DFT results

Task: estimate the r2SCAN result for the ordered Hf₀.₅Zr₀.₅N(010) surface in C2/m, #12 (4.8 Å film).
Answer: density of states N(E) averaged over approximately E_F ± 0.2 eV 0.610 states/eV per atom

Task: estimate the PBE result for the Cr1 N3 Ti2(010) surface in Immm, #71 (4.2 Å film).
Answer: density of states N(E) averaged over approximately E_F ± 0.2 eV 0.429 states/eV per atom, degree of spin polarisation around E_F 2.18 % and maximum spin magnetic moment on a single atom 2.169 μ_B

Task: estimate the rev-vdW-DF2 result for a (010) film of Ni1 P3 Si2 (about 11 Å thick (on the ordered crystal's own axes), with As for the outermost P).
Answer: density of states N(E) averaged over approximately E_F ± 0.2 eV 0.420 states/eV per atom

Task: estimate the PBE result for the Al6 Ni1 Ru1(112̄0) surface in P6̄m2, #187 (8.4 Å film).
Answer: density of states N(E) averaged over approximately E_F ± 0.2 eV 0.337 states/eV per atom

Q: What does LDA give for CoNi2Si6 in P-3m1?
A: The density of states N(E) averaged over approximately E_F ± 0.2 eV is 0.211 states/eV per atom.

Q: What does rVV10 give for the Ir1 La1 Si3(100) surface in I4mm, #107 (8.5 Å film)?
A: The density of states N(E) averaged over approximately E_F ± 0.2 eV is 0.479 states/eV per atom.

Task: estimate the PBE result for the (010) surface of PdNiSi2 in P21/m (10.1 Å film).
Answer: density of states N(E) averaged over approximately E_F ± 0.2 eV 0.362 states/eV per atom

Task: estimate the PBE+D3 result for C1 Si3 in R3m, #160.
Answer: density of states N(E) averaged over approximately E_F ± 0.2 eV 0.187 states/eV per atom and ⟨v_F⟩ 6.381 10⁵ m/s

Task: estimate the PBEsol result for the Ni1 Pt3 Si4(010) surface in P2₁/m, #11 (5.3 Å film).
Answer: density of states N(E) averaged over approximately E_F ± 0.2 eV 0.449 states/eV per atom

Q: What does r2SCAN give for the Al3 Cu4(112̄0) surface in R3̄m, #166 (6.7 Å film)?
A: The density of states N(E) averaged over approximately E_F ± 0.2 eV is 0.313 states/eV per atom.

Task: estimate the LDA result for the Co1 Ge2 Ru1 V2(100) surface in Pmn2₁, #31 (5.7 Å film).
Answer: density of states N(E) averaged over approximately E_F ± 0.2 eV 1.083 states/eV per atom

Q: What does r2SCAN give for the (001) surface of W4Mo3 in I4/mmm (11.0 Å film) (remark: doubtful)?
A: The density of states N(E) averaged over approximately E_F ± 0.2 eV is 0.844 states/eV per atom.

Q: What does PW91 give for a (10-10) film of dititanium oxide (about 10 Å thick, with Ge for the outermost Ti)?
A: The density of states N(E) averaged over approximately E_F ± 0.2 eV is 0.519 states/eV per atom.

Task: estimate the PBE result for a sheet of ordered Hf₀.₅Ti₀.₅Se₂ in C2/m, #12 (2 layers) (remark: doubtful).
Answer: density of states N(E) averaged over approximately E_F ± 0.2 eV 0.169 states/eV per atom

Task: estimate the PBEsol result for a (001) film of Al2 Cu3 (about 8 Å thick ({210} on the underlying cubic axes)).
Answer: density of states N(E) averaged over approximately E_F ± 0.2 eV 0.340 states/eV per atom

Task: estimate the PBEsol result for the Ge2 Ni1 Zn1 Zr2(010) surface in Immm, #71 (7.7 Å film).
Answer: density of states N(E) averaged over approximately E_F ± 0.2 eV 0.672 states/eV per atom

Q: What does PBEsol give for the (11-20) surface of TaNbC2 in P-6m2 (6.1 Å film)?
A: The density of states N(E) averaged over approximately E_F ± 0.2 eV is 0.455 states/eV per atom.

Q: What does PBEsol give for the (110) surface of CeHfN2 in P4/mmm (7.1 Å film) (remark: doubtful)?
A: The density of states N(E) averaged over approximately E_F ± 0.2 eV is 0.669 states/eV per atom.

Q: What does r²SCAN+SOC give for the (100) surface of TaMo2 in Fmmm (9.5 Å film)?
A: The density of states N(E) averaged over approximately E_F ± 0.2 eV is 0.941 states/eV per atom.

Task: estimate the PBEsol result for Hf1 N1 Ti1 in Cmmm, #65.
Answer: density of states N(E) averaged over approximately E_F ± 0.2 eV 0.449 states/eV per atom, Voigt–Reuss–Hill shear modulus 121.0 GPa and Young's modulus E in the Hill approximation 304.9 GPa

Q: What does LDA give for the (11-20) surface of CoAl3 in R-3m (5.6 Å film)?
A: The density of states N(E) averaged over approximately E_F ± 0.2 eV is 0.730 states/eV per atom, the degree of spin polarisation around E_F is -24.11 % and the maximum spin magnetic moment on a single atom is 0.846 μ_B.

Task: estimate the PBEsol result for the In1 Sn1(010) surface in C2/m, #12 (6.6 Å film) (remark: doubtful: the k-mesh, or the interpolation on it, may be too coarse).
Answer: density of states N(E) averaged over approximately E_F ± 0.2 eV 0.467 states/eV per atom

Task: estimate the PBEsol result for the Cu3 Mn2(100) surface in C2/m, #12 (11.0 Å film).
Answer: density of states N(E) averaged over approximately E_F ± 0.2 eV 0.831 states/eV per atom, degree of spin polarisation around E_F -34.04 % and maximum spin magnetic moment on a single atom 3.754 μ_B

Task: estimate the PBE result for a (111) film of titanium (about 14 Å thick, with Ta for the outermost Ti).
Answer: density of states N(E) averaged over approximately E_F ± 0.2 eV 1.660 states/eV per atom

Q: What does PBE give for the bismuth arsenide(100) surface in C2/m, #12 (10.8 Å film)?
A: The density of states N(E) averaged over approximately E_F ± 0.2 eV is 0.141 states/eV per atom.

Q: What does PBEsol give for the Ge2 Pd1 Pt1(010) surface in Pmc2₁, #26 (18.4 Å film)?
A: The density of states N(E) averaged over approximately E_F ± 0.2 eV is 0.406 states/eV per atom.

Task: estimate the vdW-DF-cx result for Ge1 Si1 Sn1 in P3m1, #156.
Answer: density of states N(E) averaged over approximately E_F ± 0.2 eV 0.041 states/eV per atom

Task: estimate the PBE result for the Co1 Fe2 Pd1(110) surface in P4/mmm, #123 (7.8 Å film).
Answer: density of states N(E) averaged over approximately E_F ± 0.2 eV 0.895 states/eV per atom, degree of spin polarisation around E_F -56.47 % and maximum spin magnetic moment on a single atom 3.008 μ_B

Task: estimate the PBE result for the Au1 Pt1(112̄0) surface in P6̄m2, #187 (7.0 Å film).
Answer: density of states N(E) averaged over approximately E_F ± 0.2 eV 0.692 states/eV per atom

Q: What does optB88-vdW give for Co1 Ge1 Ni1 Si1 in P2₁/m, #11?
A: The density of states N(E) averaged over approximately E_F ± 0.2 eV is 0.428 states/eV per atom.

Q: What does PBE give for the Mo1 W2(010) surface in Cmmm, #65 (19.1 Å film)?
A: The density of states N(E) averaged over approximately E_F ± 0.2 eV is 0.857 states/eV per atom.

Task: estimate the PBEsol result for the Au1 Ca3(010) surface in Pnma, #62 (14.6 Å film).
Answer: density of states N(E) averaged over approximately E_F ± 0.2 eV 0.892 states/eV per atom